compound, space group, functional, computed band gap Eg [eV]
BeZn3Se4, Pm, r2SCAN+D3(BJ)-ATM, 2.4
Ca2CdSbBi, Cmc21, DD-PBE0, 0.5